Calculated properties

r2SCAN on r2SCAN+rVV10 geometries predicts that a surface Ta atom (bonded to H and 10 Ta; level with the adsorbate-free surface's top heavy atom; one of 2 alike) beside reacted SiH2Cl2 (split into SiH (on Ta), H (on Ta) and 2 × Cl (on Ta)) on clean (110) surface of tantalum (coverage 0.81 × 10¹⁴ cm⁻²) (remark: other products may be lower) has a ground-state Bader charge of Ta of 0.08 e, a Bader charge on core-ionised Ta, counting the hole's positive charge of -0.61 e and an initial-state ΔBE(Ta 4f7/2) range across like atoms (max − min) of 0.17 eV.